C₅H₃NOS [#14] | r2SCAN+rVV10 | field gradient Vzz (O) 15.2 ×10²¹ V/m² | field gradient's asymmetry (O) 0.72 | quadrupole coupling size (O) 9.40 MHz | highest NQR line (O) 2.60 MHz | field gradient Vzz (N) -6.54 ×10²¹ V/m² | field gradient's asymmetry (N) 0.46